First-principles data

When gallium-site calcium in wurtzite gallium mononitride (charge 0, spin 1/2, about Cs symmetry, nucleus: Ga with 4 N at 1.93 to 1.95 Å, 3.38 Å from the atom with the most spin) is calculated with HSE, the quadrupole coupling eQVzz/h of ⁶⁹Ga is -3.85 MHz, the field-gradient asymmetry η is 0.32, the net spin on the atom (in its Voronoi cell) is -0.002 electrons, the net s spin on the atom (in its PAW sphere) is -0.001 electrons and the net p spin on the atom (in its PAW sphere) is -0.001 electrons.

When Be on Ga's site next to Ge on Ga's site in beta-Ga2O3 (space group C2/m) (charge +1, spin 1/2, on the Ga site with 4 O at a mean 1.84 Å and the Ga site with 4 O at a mean 1.84 Å, about C1 symmetry, nucleus: Ga with 6 O at 1.91 to 2.12 Å, 2.12 Å from the atom with the most spin) is calculated with r2SCAN on HSE06 geometries, the quadrupole coupling eQVzz/h of ⁶⁹Ga is 21.7 MHz and the net spin on the atom (in its Voronoi cell) is -0.007 electrons.